DFT results

* orthorhombic La2Pt4Ga3 (Cmce): r2SCAN meta-GGA reflectance (λ = 450 nm) 46 %, reflectance (λ = 550 nm) 48 %, reflectance (λ = 633 nm) 52 %, reflectance (λ = 650 nm) 53 %